First-principles data

Calculations on NiMn₅Br₁₂ [#12] with r2SCAN+U+rVV10 shifted to the HSE06 gap yield a refractive index at long wavelengths of 1.95, an electronic permittivity of 3.81, a refractive index at 589 nm of 2.00, a birefringence at long wavelengths of 0.048, a birefringence at 589 nm of 0.054 and a Abbe number of 28.
Calculations on NiPt [#141] with r2SCAN yield a reflectance (450 nm) of 64 %, a reflectance (550 nm) of 71 %, a reflectance (633 nm) of 73 % and a reflectance (650 nm) of 73 %.
Calculations on KPrP4O12 [C2/c] with r2SCAN (remark: 4f levels left out) yield an energy above hull of 0.0 meV/atom and a density of 3.31 g/cm³.
With r2SCAN, we obtain for Ru₄Al₃Si [#123] an interband ε2 (0.5 eV) of 32, an interband ε2 (0.75 eV) of 8.7, an interband ε2 (1 eV) of 4.1, an interband ε2 (1.25 eV) of 2.6, an interband ε2 (1.5 eV) of 1.9 and an interband ε2 (2 eV) of 3.2.
With r2SCAN, we obtain for Y₅Al₃ [#140] an electrons outside the atoms per formula unit of 0.03.
With r2SCAN+rVV10, we obtain for Ba₄Bi₂O [#11] a gap slope with pressure of 200 meV/GPa, a computed gap slope with log volume of -4.16 eV, a computed least direct gap slope with log volume of -4.16 eV and a hydrostatic bulk modulus of 20.9 GPa.
With r2SCAN, we obtain for AgScO₂ [#194] a distance to the next valence band of 0.00 eV.
Calculations on CaCuGa₂Al [#119] with r2SCAN yield a wavelength (dip in reflectance) of 400 nm and a reflectance (dip in reflectance) of 45 %.
Calculations on CsKMo₃O₁₀ [#2] with r2SCAN yield an electrons per atom (filled shells, Cs 5p) of 6.0, a band centre from the valence band top (filled shells, Cs 5p) of -5.42 eV, an electrons per atom (filled shells, K 3p) of 6.0, a band centre from the valence band top (filled shells, K 3p) of -10.65 eV, an electrons per atom (filled shells, Mo 4d) of 3.4 and a band centre from the valence band top (filled shells, Mo 4d) of -3.56 eV.
With r2SCAN, we obtain for Ag5Sb [Cmmm] an interband ε2 (3 eV) of 9.6 and an interband ε2 (5 eV) of 4.9.
With r2SCAN, we obtain for Co₂Ni₅Pd₂ [#12] a formation energy of 0.04 eV per atom.
With r2SCAN, we obtain for Rb₂NpO₅ [#123] a nearest neighbours (Np–O) of 1.88 Å and a nearest neighbours (Rb–O) of 3.12 Å.